Calculated properties

Q: What does HSE06+BSE give for scandium niobate (ScNbO4) (I4_1/a, #88)?
A: The binding energy of the first direct exciton is 0.676 eV, the energy of the first bright exciton is 4.630 eV and the refractive index at 589 nm including excitonic effects is 2.372.

Q: What does TPSS give for NiRhAl3 (Cmcm, #63)?
A: The density of states within about 0.4 eV of the Fermi energy is 0.369 states/eV per atom.

Task: estimate the HISS+SOC result for MgB2GeO6 (R-3, #148) (ε_biax = +4.5% in the (11-20) plane, all other strains zero).
Answer: calculated energy band gap 7.1 eV

Q: What does AM05 give for Mo2CuRh (Pmm2, #25)?
A: The density of states within about 0.2 eV of the Fermi energy is 0.723 states/eV per atom and the average band velocity magnitude at EF is 3.900 10⁵ m/s.

Task: estimate the DFT (r2SCAN) result for Pb2SrS3 (Immm, #71).
Answer: lowest zone-centre optic mode frequency (negative when imaginary) 37.98 cm-1

Task: estimate the DFT (LDA) result for NbSn2PtS8 (P2/m).
Answer: density of states within about 0.4 eV of the Fermi energy 0.326 states/eV per atom

Q: What does SG4 give for Fr2WOCl5 (I4mm, #107) ((001)-plane biaxial strain: +3%)?
A: The cell volume per atom is 32 Å³/atom.

Q: What does HSE06+BSE give for HfThCl8 (I-4m2, #119) (remark: doubtful)?
A: The binding energy of the first direct exciton is 1.028 eV, the energy of the first bright exciton is 4.003 eV and the refractive index at 589 nm including excitonic effects is 2.107.

Q: What does Stillinger-Weber (force field) give for Hg5ZnSe2Te4 (P3m1) (remark: without LO-TO splitting)?
A: The highest-frequency Γ mode without LO–TO splitting is 266 cm-1.

Q: What does DFT (PBEsol) give for MgHgZn3Te5 (R3m, #160)?
A: The lowest zone-centre optic mode frequency (negative when imaginary) is 20.30 cm-1.

Q: What does r²SCAN+rVV10+SOC give for Zr3C2N (I4/mmm, #139)?
A: The cell volume per atom is 13 Å³/atom.

Task: estimate the MACE-MPA-0 (machine-learned potential) result for Li2TaNb5O16 (P1, #1).
Answer: formation energy per atom -2.7 eV per atom

Q: What does HSE12s give for ordered Pd4Te0.5S0.5 (P-4, #81)?
A: The density of states within about 0.2 eV of the Fermi energy is 0.337 states/eV per atom.

Q: What does optB86b-vdW give for V5Ag (Cmmm, #65)?
A: The density of states within about 0.2 eV of the Fermi energy is 0.963 states/eV per atom.

Task: estimate the optB88-vdW result for HfCuSi2 (P4/nmm, #129) (ε_biax = +2.4% in the (001) plane, all other strains zero).
Answer: density of states within about 0.2 eV of the Fermi energy 0.421 states/eV per atom

Q: What does DFT (PBEsol) give for Ag2Au2SnSb (P4mm, #99)?
A: The lowest zone-centre optic mode frequency (negative when imaginary) is 38.55 cm-1.